Computed values

Q: What does an optimally tuned hybrid (PBE-based) give for GaAl4Sb5 (space group Imm2)?
A: The tuned short-range exact-exchange mixing parameter is 28.1 % and the Wannier function spread (tuning orbital) is 3.79 Å².

Q: What does derived from a search for surface states (r2SCAN) give for PrZrO2N (space group P2_1/c) (remark: may differ on a face or cut of like energy; 4f levels left out)?
A: The bulk bandgap retention at the surface with a semilocal functional is 98 %.

Q: What does r2SCAN+rVV10 give for the (0001) facet of La3N2 (space group P-3m1)?
A: The workfunction is 3.65 eV.

Q: What does r2SCAN+rVV10 give for Hf3Ni4As4 (space group Immm)?
A: The average surface energy of the equilibrium crystal shape is 1.22 J/m^2, the fraction of the Wulff shape covered by the predominant {hkl} family is 55 %, the Wulff shape flatness is 1.289, the elongation of the Wulff polyhedron is 1.03, the Wulff crystal sphericity is 0.90 and the energy of formation for a particle 5 nanometres in size is -0.596 eV per atom.

Q: What does the study of adsorption in HSE06+D4 (starting from r2SCAN's structures) give for the (110) facet of Sc2TiO5 (space group Cmc2_1)?
A: The HSE06-D4 adsorption energy of CO is -0.46 eV.

Task: estimate the r²SCAN result for Ba3Ta4NbO15 (space group P4/mbm).
Answer: incompressibility 186 GPa

Task: estimate the HSE06 result for KAlTe2 (space group I4/mcm).
Answer: net magnetization 0.00 Bohr magnetons per atom

Q: What does r²SCAN give for sapphire (Al2O3)?
A: The enthalpy of formation is -3.31 eV per atom.
As measured, it has a formation enthalpy of -1670 kJ/mol (corundum, 293 K).

Task: estimate the r²SCAN result for ReGa2 (space group Fddd).
Answer: volume 14.5 Å^3/atom

Q: What does r²SCAN give for the (110) facet of tetragonal WSi2 (space group I4/mmm)?
A: The non-dissociative CO2 adsorption energy with the r2SCAN functional is -0.66 eV.

Q: What does r²SCAN give for the (20-3) facet of BiSc6Se3 (space group P2_1/m)?
A: The workfunction is 3.22 eV.

Task: estimate the HSE06 result for Ba3Te2O9 (space group P6_3/mmc).
Answer: theoretical E_g 4.54 eV

Q: What does HSE06 give for HgCd3Se4 (space group P-43m)?
A: The theoretical smallest valence-to-conduction band separation at the same k-point is 1.03 eV, the theoretical E_g (with SOC) is 0.90 eV, the density is 6.09 g cm⁻³ and the decomposition energy (negative if stable) is 2 meV/atom.

Task: estimate the GW (G0W0 from r2SCAN) result for Mg2ZnTe3 (space group Cc) (start: r²SCAN).
Answer: theoretical E_g 3.51 eV

Q: What does r2SCAN+rVV10 give for NbSeS (space group Pnma)?
A: The exfoliation energy (E_exf) is 22.4 meV Å⁻² and the exfoliation energy without dispersion correction is 4.22 meV Å⁻².

Task: estimate the r²SCAN result for Li2ZrN2 (space group P-3m1).
Answer: volume 10.1 Å^3/atom

Q: What does PBEsol+U, on the structure from r2SCAN, of the electrons alone, at long wavelengths give for Ba2CrTaO6 (space group P63/mmc)?
A: The optical index n is 2.314 and the birefringence δ is 0.044.

Q: What does r²SCAN give for the (101) facet of Fe3Co4Si (space group I4/mmm)?
A: The E_surf is 2.75 J/m^2.

Task: estimate the HSE06 result for Mg2Al2Po5 (space group P-3m1).
Answer: theoretical smallest valence-to-conduction band separation at the same k-point 0.26 eV

Q: What does r2SCAN+rVV10 give for the (121) facet of vysotskite (PdS) (space group P4_2/m)?
A: The ionization potential is 5.81 eV.

Q: What does r²SCAN give for Mo8Ga41 (space group R-3)?
A: The net magnetization is 0.00 Bohr magnetons per atom.

Q: What does DD-RSH-CAM, as a correction to r2SCAN give for the (110) facet of Mg3CdS4 (space group P-43m)?
A: The EA (DD-RSH-CAM) is 2.99 eV and the IP (DD-RSH-CAM, most stable surface) is 7.71 eV.

Task: estimate the r²SCAN result for Sr4Zr4O11 (space group Pm).
Answer: modulus of rigidity (G) 80 GPa and Young's modulus 202 GPa

Q: What does G0W0 from r2SCAN (with r2SCAN's spin-orbit coupling added) give for GaAl3Sb4 (space group P-43m)?
A: The theoretical min. direct gap (G0W0, incl. SOC) is 1.31 eV and the lowest direct bandgap relative to the fundamental bandgap (one-shot GW with spin-orbit interaction) is 0.23 eV.